Calculated properties

According to classical Monte Carlo in a field (on HSE06's couplings and r²SCAN+U's moments), calcite-type BO3V has a maximum volumetric magnetic entropy change for a field change of 5 T of 94 mJ/(cm³ K) and a maximum magnetocaloric entropy change per unit mass at 5 T of 23.3 J/(kg K).
According to classical Monte Carlo in a field (on HSE06's couplings and r²SCAN+U's moments), FOV (P41212) has a maximum volumetric magnetic entropy change for a field change of 5 T of 60 mJ/(cm³ K) and a maximum magnetocaloric entropy change per unit mass at 5 T of 13.9 J/(kg K).
At the classical Monte Carlo in a field (on HSE06's couplings and r²SCAN+U's moments) level, O8SnV3 (P1) shows a maximum volumetric magnetic entropy change for a field change of 5 T of 33 mJ/(cm³ K) and a maximum magnetocaloric entropy change per unit mass at 5 T of 6.2 J/(kg K).